First-principles data

Crystal; System; Method; Remark; Result
SiO2(101) surface (α-cristobalite) bearing 4.9 OH/nm² as single silanols; "reaction O-VO(OiPr)2* + H → O-VO(OiPr)* + iPrOH (ligand's removal by a hydrogen atom; following O-H* + VO(OiPr)3 → O-VO(OiPr)2* + iPrOH; the grafted V is bonded to one O of the surface), surface cell area 1.63 nm²"; r2SCAN+rVV10; -; "zero-point correction to the activation barrier (from the adsorbed state) 0.03 eV; zero-point correction to the transition-state energy (relative to the separated reactants) 0.05 eV; zero-point correction to the adsorption energy before reaction 0.02 eV; zero-point correction to the reaction energy (from the separated reactants to the separated products) 0.24 eV"
amorphous Si3N4 with NH2 and NH surface densities of 4.3 and 4.3 nm⁻²; etch step (*N)2(*NH)SiF + HF(g) + HF(g) → (*N)2SiF2 + *NH2 + HF(g) (HF breaking the Si-N back bond (to *NH), with a second HF as the proton's relay), at the silicon atom that originally has one 1.61 Å Si-F bond and 1.70, 1.78 and 1.82 Å Si-N bonds, losing the 1.70 Å bond, 1.16 nm² per cell; r2SCAN+rVV10; "a proton is already shared or passed in the adsorbed state; one patch of a glass that a learned potential made; one site of one small amorphous model; the saddle covers only a later part of the step; the surface is metastable, as it has a lower form"; zero-point correction to the activation barrier (from the adsorbed state) 0.02 eV
otherwise H-terminated 3C-SiC(001)-(2×1) surface; reaction PH3(g) → PH2* + H* (dissociative adsorption) at the two atoms of one dimer (bare Si and bare Si), surface cell area 1.52 nm²; r2SCAN+rVV10; -; "zero-point correction to the activation barrier (from the adsorbed state) -0.09 eV; zero-point correction to the transition-state energy (relative to the separated reactants) 0.02 eV; zero-point correction to the adsorption energy before reaction 0.11 eV; zero-point correction to the reaction energy (from the separated reactants to the product) 0.11 eV"
F-terminated α-Al2O3(0001) (15.3 F/nm²); ligand transfer F* + GaCl3 → Cl* + GaFCl2, which hands Cl to a top Al atom (originally bonded to 3 O and 3 F), surface unit cell of 1.37 nm²; r2SCAN+rVV10; -; "zero-point correction to the activation barrier (from the adsorbed state) -0.01 eV; zero-point correction to the transition-state energy (relative to the separated reactants) 0.00 eV; zero-point correction to the adsorption energy before reaction 0.01 eV"
hydroxylated monoclinic HfO2(-111), with 2.3 terminal OH and 2.3 bridging OH per nm²; "reaction O-H* + O-InMe2* → (O)2InMe* + CH4 (later ligand exchange; following O-H* + InMe3 → O-InMe2* + CH4; the grafted In is bonded to one O and one OH of the surface), 1.31 nm² cell"; r2SCAN+rVV10; -; "zero-point correction to the activation barrier -0.13 eV; zero-point correction to the reaction energy (to the separated products) -0.04 eV"
clean GaSb(110) surface; "reaction Sb(CH3)3(g) → Sb(CH3)2* + CH3* (dissociative adsorption; Sb(CH3)2 goes to the Sb atom and CH3 to the Ga atom) at two bonded surface atoms (bare Ga and bare Sb), surface cell area 1.58 nm²"; r2SCAN+rVV10; -; "zero-point correction to the activation barrier (from the adsorbed state) -0.07 eV; zero-point correction to the transition-state energy (relative to the separated reactants) -0.01 eV; zero-point correction to the adsorption energy before reaction 0.06 eV; zero-point correction to the reaction energy (from the separated reactants to the product) 0.02 eV"
Si0.5Ge0.5(100)-(2×1), with one H on each dimer atom; etch step H2O2(g) → H2O (near the surface, with no covalent bond to it) + O (on a further Ge and a further Si), with the surface's Ge-Si parted (the first reaction of H2O2 near the Ge-Si dimer bond of (*Ge)(*Si)(*SiH)GeH), at a site with one Ge that starts bonded to H at 1.54, Si at 2.40, Si at 2.46 and Ge at 2.44 Å, 1.22 nm² cell; r2SCAN+rVV10; one random arrangement of the alloy; "zero-point correction to the activation barrier (from the adsorbed state) -0.04 eV; zero-point correction to the transition-state energy (relative to the separated reactants) -0.02 eV; zero-point correction to the adsorption energy before reaction 0.02 eV; zero-point correction to the reaction energy (from the separated reactants to the product) 0.01 eV"
uncovered InP(110) surface; reaction H2 → H* + H* (dissociative adsorption), surface cell area 1.47 nm²; r2SCAN+rVV10; -; "zero-point correction to the activation barrier (from the adsorbed state) -0.04 eV; zero-point correction to the transition-state energy (relative to the separated reactants) 0.02 eV; zero-point correction to the adsorption energy before reaction 0.06 eV; zero-point correction to the reaction energy (from the separated reactants to the product) 0.11 eV"
otherwise Cl-passivated Ge(001)-2×1 surface; reaction H2O(g) → OH* + H* (dissociative adsorption) at the two atoms of one dimer (bare Ge and bare Ge), surface cell area 2.56 nm²; r2SCAN+rVV10; -; "zero-point correction to the activation barrier (from the adsorbed state) -0.17 eV; zero-point correction to the transition-state energy (relative to the separated reactants) -0.06 eV; zero-point correction to the adsorption energy before reaction 0.11 eV; zero-point correction to the reaction energy (from the separated reactants to the product) 0.00 eV"
GaN(10-10), with one NH2 on each top Ga and one H on each top N; etch step *Ga + *NH2 + HCl(g) + H2O(g) → *Ga-Cl + H2O(g) + NH3(g) (HCl turning NH2 into NH3, with H2O as the proton's relay), 0.99 nm² cell; r2SCAN+rVV10; the saddle covers only a later part of the step; "zero-point correction to the activation barrier (from the start of the path) 0.00 eV; zero-point correction to the transition-state energy (relative to the separated reactants) 0.25 eV"
Pt(111) surface, no adsorbates or surface termination groups; reaction Ni(CO)4 → Ni(CO)3* + CO* (dissociative adsorption), surface cell area 1.07 nm²; r2SCAN+rVV10; its electronic state is in doubt; "zero-point correction to the activation barrier (from the adsorbed state) 0.00 eV; zero-point correction to the transition-state energy (relative to the separated reactants) 0.01 eV; zero-point correction to the adsorption energy before reaction 0.01 eV; zero-point correction to the reaction energy (from the separated reactants to the product) 0.02 eV"
clean GaAs(111)B-2×2; reaction PH2C(CH3)3(g) → PHC(CH3)3* + H* (dissociative adsorption) at two atoms of one trimer (bare As and bare As), 1.66 nm² cell; r2SCAN+rVV10; -; "zero-point correction to the activation barrier (from the adsorbed state) -0.10 eV; zero-point correction to the transition-state energy (relative to the separated reactants) -0.09 eV; zero-point correction to the adsorption energy before reaction 0.00 eV; zero-point correction to the reaction energy (from the separated reactants to the product) -0.02 eV"
bare MgO(100); etch step CF4(g) → CF3 (on 1 Mg and 1 O) + F (on 1 Mg), with the surface's Mg-O parted (CF4 breaking its C-F bond), 1.41 nm² cell; r2SCAN+rVV10; -; "zero-point correction to the activation barrier (from the adsorbed state) -0.08 eV; zero-point correction to the transition-state energy (relative to the separated reactants) -0.05 eV; zero-point correction to the adsorption energy before reaction 0.02 eV; zero-point correction to the reaction energy (from the separated reactants to the product) 0.01 eV"
LiF(100); ligand transfer F* + SiF3Cl → Cl* + SiF4, which hands Cl to a top Li atom (originally bonded to 5 F), surface unit cell of 1.18 nm²; r2SCAN+rVV10; -; "zero-point correction to the activation barrier (from the adsorbed state) 0.01 eV; zero-point correction to the transition-state energy (relative to the separated reactants) 0.00 eV; zero-point correction to the adsorption energy before reaction -0.01 eV; zero-point correction to the reaction energy (from the separated reactants to the separated products) 0.02 eV"
clean monoclinic ZrO2(001) surface; "etch step *OH + *OH → *O + H2O(g) (H2O forming from OH and a neighbouring OH; once the site has reacted with 2 HCl), 1.07 nm² supercell"; r2SCAN+rVV10; "the initial surface may have a lower form; the surface is metastable, as it has a lower form"; "zero-point correction to the activation barrier -0.09 eV; zero-point correction to the reaction energy (to the separated products) -0.09 eV"
Si(100)-(2×1) surface with one NH2 and one H per dimer (all NH2 on the same side of the dimer row); etch step (*Si)2(*SiH)Si(NH2) + HF(g) + HF(g) → (*Si)2(*SiH)SiF + HF(g) + NH3(g) (HF replacing NH2, with a second HF as the proton's relay), 1.18 nm² supercell; r2SCAN+rVV10; the saddle covers only a later part of the step; "zero-point correction to the activation barrier (from the adsorbed state) 0.05 eV; zero-point correction to the transition-state energy (relative to the separated reactants) 0.20 eV"
bare Al(111); reaction Pt(MeCp)Me3 → Pt(MeCp)Me2* + Me* (dissociative adsorption), 1.10 nm² cell; r2SCAN+rVV10; -; "zero-point correction to the activation barrier (from the adsorbed state) -0.04 eV; zero-point correction to the transition-state energy (relative to the separated reactants) -0.08 eV; zero-point correction to the adsorption energy before reaction -0.04 eV"
bare zinc-blende ZnS(110); etch step COF2(g) → COF (on 1 S) + F (on 1 Zn) (COF2 breaking its C-F bond), 1.22 nm² cell; r2SCAN+rVV10; -; "zero-point correction to the activation barrier (from the adsorbed state) -0.05 eV; zero-point correction to the transition-state energy (relative to the separated reactants) -0.02 eV; zero-point correction to the adsorption energy before reaction 0.03 eV; zero-point correction to the reaction energy (from the separated reactants to the product) -0.02 eV"
H-covered AlN(000-1); "reaction GeH4(g) + H* → GeH3* + H2(g) (exchange with a surface group; the molecule's Ge atom gives one of its own H atoms to the leaving group, and takes the surface's) at a surface N atom, θ(H) = 3/4 of atop sites, 1.00 nm² surface cell"; r2SCAN+rVV10; -; "zero-point correction to the activation barrier (from an intermediate) -0.14 eV; zero-point correction to the transition-state energy (relative to the separated reactants) -0.21 eV; zero-point correction to the adsorption energy before reaction 0.03 eV; zero-point correction to the reaction energy (from the separated reactants to the separated products) -0.18 eV"
anatase TiO2(101) with a fluorinated surface of 5.2 terminal and 5.2 bridging F per nm²; etch step *TiF + *O + HF(g) + H2O(g) → *TiF-F + *O-H + H2O(g), where F is shared with Ti (HF splitting its H-F bond over TiF and O, with H2O as the proton's relay), at a site with one Ti that starts bonded to O at 1.86, O at 1.93, O at 1.93, O at 1.96, O at 2.00 and F at 1.98 Å, 1.16 nm² cell; r2SCAN+rVV10; the saddle covers only a later part of the step; "zero-point correction to the activation barrier (from the start of the path) -0.07 eV; zero-point correction to the transition-state energy (relative to the separated reactants) 0.16 eV"
six-coordinate site of α-AlF3(01-12); ligand transfer F* + HI → I* + HF, which hands I to a top Al atom (originally bonded to 6 F), surface unit cell of 1.92 nm²; r2SCAN+rVV10; -; "zero-point correction to the activation barrier (from the adsorbed state) -0.05 eV; zero-point correction to the transition-state energy (relative to the separated reactants) 0.01 eV; zero-point correction to the adsorption energy before reaction 0.06 eV; zero-point correction to the reaction energy (from the separated reactants to the separated products) 0.05 eV"
fivefold site of GaF3(01-12); "ligand transfer F* + SiCl4 → Cl* + SiFCl3, which hands Cl to a top Ga atom (originally bonded to 5 F; already with 1 Cl in place of as many F), surface unit cell of 2.01 nm²"; r2SCAN+rVV10; "other bonds change too; the saddle covers only a later part of the step"; "zero-point correction to the activation barrier (from the start of the path) -0.01 eV; zero-point correction to the transition-state energy (relative to the separated reactants) 0.04 eV"
otherwise H-covered diamond(001)-2×1; reaction PH3(g) → PH2* + H* (dissociative adsorption) at the two atoms of one dimer (bare C and bare C), 1.01 nm² cell; r2SCAN+rVV10; -; "zero-point correction to the activation barrier (from the adsorbed state) -0.11 eV; zero-point correction to the transition-state energy (relative to the separated reactants) -0.07 eV; zero-point correction to the adsorption energy before reaction 0.04 eV; zero-point correction to the reaction energy (from the separated reactants to the product) 0.20 eV"
clean InAs(110) surface; "reaction SiH4(g) → SiH3* + H* (dissociative adsorption; SiH3 goes to the As atom and H to the In atom) at two bonded surface atoms (bare In and bare As), surface cell area 1.57 nm²"; r2SCAN+rVV10; -; "zero-point correction to the activation barrier (from the adsorbed state) -0.04 eV; zero-point correction to the transition-state energy (relative to the separated reactants) 0.00 eV; zero-point correction to the adsorption energy before reaction 0.04 eV; zero-point correction to the reaction energy (from the separated reactants to the product) 0.00 eV"